DFT results

Crystal & Case & Theory & Remark & Result \\
\hline
free-standing (110) slab of tetragonal (P42/nmc) Hf$_{0.5}$Zr$_{0.5}$O$_2$ with 2 cation layers & indices based on a 3.6 × 3.6 × 5.2 Å unit cell, Hf and Zr ordered on alternate planes, no adsorbates, symmetry fixed & r2SCAN+rVV10 & not checked against measurements; keeps its phase only while its symmetry is held & average bond length d$_{avg}$ of surface O coordinated to 2 metal atoms 2.09 Å; average net atomic charge (Bader) of surface oxygen with 2 cation neighbors -1.26 e \\
a free-standing (001) film of 6 cation layers cut from polar orthorhombic (Pca21) ZrO2 & polar axis c, 1×2 cell, with 1 × (OH⁻ added on the positive face and H⁺ added on the negative face) per 53 Å² cell & r2SCAN+rVV10 & not checked against measurements & mean d(M–O_2c) at the P⁻ surface 1.98 Å; average Bader charge of O bonded to 2 cations at the negative polar face -1.24 e; mean d(M–O_3c) at the P⁻ surface 2.15 Å; average Bader charge of O bonded to 3 cations at the negative polar face -1.35 e; mean d(M–O_4c) at the P⁻ surface 2.24 Å; average Bader charge of O bonded to 4 cations at the negative polar face -1.38 e \\
freestanding (111)-oriented HfO$_2$ thin film 5 cation layers thick, cut from the ferroelectric orthorhombic Pca2_1 phase & polar direction c, strained +1.5% along both in-plane directions, no surface passivation & r2SCAN+rVV10 & not checked against measurements & average bond length d$_{avg}$ of O coordinated to 2 metal atoms at the surface with positive polarization charge 2.02 Å; avg. Bader charge of O (CN = 2, +P surface) -1.29 e; average bond length d$_{avg}$ of O coordinated to 3 metal atoms at the surface with positive polarization charge 2.15 Å; avg. Bader charge of O (CN = 3, +P surface) -1.34 e; average bond length d$_{avg}$ of O coordinated to 4 metal atoms at the surface with positive polarization charge 2.19 Å; avg. Bader charge of O (CN = 4, +P surface) -1.35 e \\